## W [No. 229], ordered alloy with Hf on 1 of 16 W sites, neutral W15Hf supercell, space group Pm-3m
RPBE results
average cell edge a reduced to the host unit cell: 3.211 angstrom

## Ru [No. 194], ordered alloy with Pt on 1 of 16 Ru sites, neutral Ru15Pt supercell, space group P-6m2
RPBE results
average cell edge a reduced to the host unit cell: 2.740 angstrom
c_avg (host-cell basis): 4.328 angstrom